Simulation summary

wurtzite gallium(III) nitride, Al on the Ga site neighboring a vacant Ga site, charge -3, atom: Al with 4 N at 1.79 to 1.93 Å, part of the defect
functional: r2SCAN ΔSCF
remark: such values missed their lab check, which had only other elements
core-level Al 2p binding-energy shift (relative to Al on Ga's site at charge 0): -1.53 eV
initial-state part of the Al 2p shift (relative to Al on Ga's site at charge 0): -1.53 eV
final-state (screening) part of the Al 2p shift (relative to Al on Ga's site at charge 0): 0.00 eV

cubic boron arsenide (F-43m), Ge on the B site, BTE-RTA, T = 300 K, q = +1, n_def = 1e20 cm⁻³, carrier-phonon scattering not included
functional: PBEsol (partly with r2SCAN force constants) + T-matrix and Boltzmann transport
remark: the same calculation in r2SCAN missed its lab check on dopants that give free carriers; from a small supercell, whose images affect the defect strongly
phonon frequency (below which 50% of the heat is carried): 4.7 THz
phonon mean free path (below which 50% of the heat is carried): 270 nm

interstitial O in amorphous In-Ga-Zn oxide (In:Ga:Zn = 1:1:4), at a site where it rests at charge 0 as a peroxide ion, with O bonded to Zn at 2.09 Å, Zn at 2.48 Å, In at 2.58 Å, and O bonded to Zn at 2.07 Å, In at 2.20 Å, In at 2.23 Å
functional: DD-PBE0
remark: a learned potential made the glass; not checked against measurements, and a related check on crystals missed; a single hole may be bound too weakly; one site in one model
effective correlation energy U: -0.28 eV

gas-phase dissociation SiPh(OMe)⁻ → Si(OMe)⁻ + Ph
functional: ωB97M-V//ωB97X-D3(BJ)
remark: not checked against measurements
dissociation energy at 0 K: 3.83 eV

rutile stannic oxide (P42/mnm), La on the Sn site
functional: DFT-HSE06
remark: a lower state may be missing; not checked against measurements
zero phonon line (electron capture at charge 0): 2.26 eV
relaxation energy (electron capture at charge 0): 1.30 eV
mean phonon energy (electron capture at charge 0): 56 meV
lower bound on the Huang Rhys factor (electron capture at charge 0): 23.0
classical barrier to nonradiative capture (electron capture at charge 0): 0.18 eV
emission peak if radiative (electron capture at charge 0): 0.96 eV

surface reaction Al(CH3)2Cl2* + Cu* → Al(CH3)Cl2* + Cu(CH3)* on the Al-terminated (001) surface of θ-CuAl2
functional: optB88-vdW//rev-vdW-DF2
remark: this method puts whole depositions too far uphill; the surface itself rearranges
reaction energy (each species adsorbed separately): 0.01 eV

clean copper (111) surface, reaction [C4H10O3P]* + MoO2Cl2 → Cl* + [C4H10O3P]MoO2Cl* at a full inhibitor layer of butylphosphonic acid (bound by BuPO3H2 → PC4H10O3* + ½ H2; 5.4 per nm²), less one molecule per cell,, at a gas pressure of 10 Pa, in a 1.48 nm² simulation cell
functional: transition-state theory on r2SCAN+rVV10
remark: not checked against measurements; from a constrained structure, not a true saddle; the reference layer relaxed to a lower form; the top may be a constrained point on the way into the layer; with estimated vibrations
Arrhenius activation energy of the reaction from the adsorbed state (400 °C): 0.47 eV
log10 of the prefactor of the reaction from the adsorbed state in s⁻¹ (400 °C): 12.2
log10 of the rate constant of the reaction from the adsorbed state in s⁻¹ (400 °C): 8.7
log10 of the reverse rate constant in s⁻¹ (400 °C): 5.6
log10 of the forward rate per site in s⁻¹, ignoring the reverse reaction (400 °C): -0.6

H interstitial in amorphous In-Ga-O (In:Ga = 1:2), realization no. 4 of the 180-atom cell
functional: r2SCAN + transition-state theory
remark: a learned potential made the glass; the activation energy is too high, to judge by measurements
log10 of the defect's diffusivity in cm²/s (charge +1, at 100 °C): -21.4
log10 of the defect's diffusivity in cm²/s (charge +1, at 200 °C): -17.3
log10 of the defect's diffusivity in cm²/s (charge +1, at 300 °C): -14.6
log10 of the defect's diffusivity in cm²/s (charge +1, at 400 °C): -12.7

niobium metal (Nb) (Im-3m), freestanding 1.88 nm thick membrane with (110) surface orientation, made, 8 monolayers
functional: DFT-r2SCAN
remark: not checked against measurements
excess energy over the bulk crystal (0 K): 0.266 eV/atom
excess energy per nominal surface area (0 K): 2.19 J/m²

reactant complex of the gas-phase oxidative addition Ru(tmm)(CO)2 + N2H4 → Ru(NH2)2(tmm)(CO)2, singlet; tmm: trimethylenemethane
functional: r2SCAN-D4//ωB97X-D3(BJ)
remark: not checked against measurements
enthalpy at 298 K relative to the separated reactants: -130.9 kJ/mol

ruthenium monosilicide (RuSi) (Pm-3m), F in an interstitial position
functional: DFT-PBEsol
remark: not checked against measurements; a host atom left its site as it relaxed
formation energy relative to that of F's most stable site (extreme Ru-rich limit, where a native defect costs no energy): 2.90 eV
formation energy relative to that of F's most stable site (extreme Si-rich limit, where a native defect costs no energy): 3.11 eV
formation energy relative to that of F's most stable site (chemical potentials midway between their two extremes): 2.33 eV

atomic H adsorbed on β-Si3N4(0001) with 6.0 Si-H and 6.0 NH per nm², 0.67 adsorbates per nm²
functional: ωB97M-V//r2SCAN+rVV10
remark: not checked against measurements
adsorption energy (negative if bound): 0.03 eV
adsorption energy (against half a free H2 molecule): 2.39 eV

(0001) face of wurtzite-structure ZnO after hydroxylation, carrying 5.6 OH bridges per nm², surface Zn atom (bonded to 3 O, and to O of the adsorbate; 1.3 Å below the adsorbate-free surface's top heavy atom; Zn-O 1.96 to 2.00 Å, Zn-adsorbate O 1.93 Å) beside intact adsorbed acetic acid, adsorbate coverage of 0.92 per nm²
functional: r2SCAN ΔSCF on r2SCAN+rVV10 geometries
remark: the slab has an unscreened polarization field; the slab's own field lowers the top's lines by roughly 0.2 eV against the substrate's; its calibration, in a metal, may not carry over; at best metastable, as a reacted form is lower; a bond of the surface opens
core-level Zn 2p3/2 binding energy (from the vacuum level of the adsorbate-free surface, calibrated to one measured line): 1023.89 eV

Ni-Al compound Ni2Al3 (P-3m1), Al_Ni–V_Ni defect complex
functional: DFT-r2SCAN
remark: not checked against measurements
binding energy (positive if they attract) (Ni vacancy and Al on Ni's site): 0.16 eV

β-Ga2O3 (C2/m) with H on 1.11% of the O sites (6.3×10²⁰ cm⁻³), periodic array of neutral dopants, site beside 3 Ga (1 of them tetrahedral), at the undoped r2SCAN lattice, site symmetry m, no spin-orbit coupling
functional: TASK on r2SCAN geometries
remark: not checked against measurements; another form is close in energy, and other methods may prefer it
band velocity relative to the undoped band's (corrected for the array's band folding, at the Fermi surface): 0.95
spectral weight kept by the unfolded band (at the Fermi surface): 94 %
share of the band on H (at the Fermi surface): 0.3 %
share of the band on the replaced atom before doping (at the Fermi surface): 0.5 %

pristine Ru(0001) compared to a-SiO2 with a surface OH density of 4.1 per nm², initial uptake of tricarbonyl(trimethylenemethane)ruthenium after the inhibitor benzaldehyde (100 Pa; a full layer wherever it stays), at 10 Pa precursor
functional: transition-state theory on r2SCAN+rVV10 (no better than guessing on published processes)
remark: this method missed its lab check on sticking probabilities; first steps on ideal surfaces, not a film's selectivity; one patch of a glass that a learned potential made; the limits are for a further step that takes 1 s or no time; the reference surface relaxed to a lower form; the slab has a lower form; this approach missed its lab check on selectivity; uptake on Ru(0001) may be too high
lower limit of log10 of the uptake rate on Ru(0001) over that on SiO2 (250 °C): -7.9
lower limit of log10 of the uptake rate on Ru(0001) over that on SiO2 (350 °C): -6.6
upper limit of log10 of the uptake rate on Ru(0001) over that on SiO2 (250 °C): -6.4
upper limit of log10 of the uptake rate on Ru(0001) over that on SiO2 (350 °C): -3.3

amorphous HfO2 with a surface OH density of 6.7 nm⁻², surface Hf atom (bonded to 6 O, and to N of the adsorbate; 3.0 Å below the adsorbate-free surface's top heavy atom) beside the adsorbed product of the step O-H* + Hf(NMe2)4 → O-Hf(NMe2)3* + HNMe2, adsorbate coverage of 0.84 per nm²
functional: r2SCAN ΔSCF on r2SCAN+rVV10 geometries
remark: its lab check passed, but had no case like this; one small patch, and a learned potential made the glass; the product may have lower forms; less sure for a transition metal in a compound
core-level Hf 4f7/2 binding-energy shift (relative to the substrate's own line): 0.52 eV
initial-state part of the Hf 4f7/2 shift (relative to the substrate's own line): 0.53 eV
final-state (screening) part of the Hf 4f7/2 shift (relative to the substrate's own line): -0.01 eV

gas-phase dissociative electron attachment e⁻ + AlH(OSiMe3) → AlH + OSiMe3⁻
functional: ωB97M-V//ωB97X-D3(BJ)
remark: not checked against measurements
thermochemical threshold energy at 0 K: 1.21 eV

bare Co(0001), reaction MoCl5 → MoCl4* + Cl* at a full inhibitor layer of 3-hexyne (bound by hexyne → C6H9* + ½ H2; 3.4 per nm²), less one molecule per cell,, 1.47 nm² cell
functional: r2SCAN+rVV10
remark: not checked against measurements
reaction energy (from the separated reactants to the adsorbed products): -2.94 eV

(Sc, W) co-doped anatase TiO2 (2 Sc_Ti + 1 W_Ti in 8 f.u.), most stable configuration found, cell and ions fully relaxed, Cm symmetry
functional: r2SCAN+rVV10
remark: not checked against measurements
share of O in the valence band edge: 0.98
share of Ti in the conduction band edge: 0.94

ZrO2, polar orthorhombic Pca21 structure, O sublattice 1.56% vacant with no charge compensation, (111) film, biaxial misfit strain 0%, Zr32O63 computational cell, one domain, axis 1 longest, P defined relative to fluorite and pointing along axis 3
functional: r2SCAN+rVV10
remark: not checked against measurements
elastic constant C11: 376 GPa
elastic constant C22: 380 GPa
elastic constant C33: 356 GPa
elastic constant C23: 122 GPa
elastic constant C13: 110 GPa
elastic constant C12: 149 GPa

Br-loss channel forming SiHF2⁻ in DEA to gaseous SiHF2Br
functional: CCSD(T)//ωB97X-D3(BJ)
remark: not checked against measurements
thermochemical threshold energy at 0 K: 2.51 eV

diamond cubic silicon (Fd-3m), substitutional Sn neighboring N in an interstitial position, charge -1, Cs symmetry, local vibrational mode: the 3rd highest of 3, mostly of atoms other than the defect's N
functional: RPBE at r2SCAN's lattice
harmonic wavenumber (64-site cell, one k-point): 540 cm-1

Cl on O's site in amorphous InGaZnO4 (cooled at 270 K/ps), at an O site originally bonded to Ga at 1.84 Å, Zn at 2.05 Å, In at 2.14 Å, Zn at 2.18 Å, Fermi level at the conduction band minimum, against ½Cl2 and ½O2
functional: DFT-r2SCAN
remark: a learned potential made the glass; not checked against measurements; one site in one model
formation energy (charge +1): 2.31 eV